First-principles data

Q: What does GGA-PBEsol give for BaTaS3(10-10) surface in P6_3/mmc, hexagonal (film 18.0 angstroms in thickness)?
A: The work function is 3.0 eV.